According to r2SCAN+U with spin-orbit coupling, CrVO4-type iron(III) phosphate has a magnetic canting angle θ of 0.59 deg and a net canted moment per magnetic ion of 0.050 μ_B. At the r2SCAN+U with spin-orbit coupling level, CrF3 (R-3c) shows a magnetic canting angle θ of 4.68 deg and a net canted moment per magnetic ion of 0.240 μ_B. At the r2SCAN+U with spin-orbit coupling level, orthorhombic LuFeO3 (Pnma) shows a magnetic canting angle θ of 0.64 deg and a net canted moment per magnetic ion of 0.053 μ_B. According to r2SCAN+U with spin-orbit coupling, CrSbO$_{3}$ (Pnma) has a magnetic canting angle θ of 3.60 deg and a net canted moment per magnetic ion of 0.181 μ_B.